Calculated properties

Within DFT-PBEsol, a neutral Bi interstitial in ScZrBi [I4/mmm] (30-atom cell) is found to have a density of states within about 0.4 eV of the Fermi energy of 0.774 states/eV per atom.

Within PET-OMAD-S (machine-learned potential), the (100) PtRu₆ surface [C2/m, #12] (film 4.4 angstroms in thickness) is found to have a surface energy of 2.68 J m⁻².